Simulation summary

crystal & case & method & remark & core-level Mo 3d5/2 binding energy (from the Fermi level, calibrated to one measured line) [eV] & core-level Mo 3d5/2 binding-energy shift (relative to the substrate's own line) [eV] \\
\hline
Mo(110), with half a layer of O in threefold hollows (2×1) & surface Mo atom (bonded to 2 O and 10 Mo, and to Cl of the adsorbate; 1.1 Å below the adsorbate-free surface's top heavy atom) beside reacted Si(nPr)Cl3 (split into C3H7Cl2Si (on O) and Cl (on Mo)), coverage 0.89 per nm² & PBEsol ΔSCF on r²SCAN+rVV10 geometries & its lab check passed, but had no case like this; other products may be lower & 228.27 & 0.37 \\